amorphous In-Ga-Zn-O (In:Ga:Zn = 2:1:1), In atom (bonded to 6 O; 3.62 Å from the defect) at an O vacancy holding one H (charge -1; as H on metal; the missing O was bonded to 2 In and 2 Zn; nearest metals Zn at 1.5 Å, In at 2.1 Å, In at 2.2 Å, Zn at 2.4 Å and In at 3.4 Å) by HSE06 on r2SCAN geometries (remark: such values missed their lab check, which had only other elements; a learned potential made the glass; it may ionize in a larger cell; metals trap two of the electrons, and in HSE06 such forms are almost never as stable as charge +1) -> quadrupole coupling C_Q of ¹¹⁵In 220 MHz